Simulation summary

* beta-Ga2O3 (C2/m), Ge on Ga's site next to N on O's site, charge +1, spin 1/2, on the Ga site with 4 O at a mean 1.84 Å and the O site with 3 Ga at a mean 1.87 Å, about C1 symmetry: PBEsol on HSE06 geometries total spin population on the Ga atoms -0.01 electrons, total spin population on the Ge atoms 0.00 electrons, total spin population on the N atoms 0.75 electrons, total spin population on the O atoms 0.26 electrons
* IGZO (#10), N-vacancy pair (N_O–V_In), Ga and Zn ordered in rows, charge -1, spin 1/2, on the In site with 6 O at a mean 2.19 Å and the O site with 1 Ga and 3 In at a mean 2.15 Å, about C1 symmetry: r²SCAN on HSE06 geometries (remark: this charge is never the stable one) total spin population on the Ga atoms 0.00 electrons, total spin population on the In atoms 0.01 electrons, total spin population on the N atoms 0.69 electrons, total spin population on the O atoms 0.30 electrons, total spin population on the Zn atoms 0.00 electrons
* wurtzite gallium nitride (#186), Mn-N pair (Mn_Ga–N_i), defect charge 0, electron spin 5/2, point symmetry ~C1: DD-PBE0 on HSE06 geometries (remark: a state with opposed spins is lower; not HSE06's ground state) total spin population on the Ga atoms 0.15 electrons, total spin population on the Mn atoms 3.83 electrons, total spin population on the N atoms 1.02 electrons